Calculated properties

| formula | symmetry | method | remark | formation enthalpy [eV atom⁻¹] |
|---|---|---|---|---|
| Cu7 Nb1 | #225 | vdW-DF2 | doubtful: it includes the strain energy of another functional's geometry | 0.29 |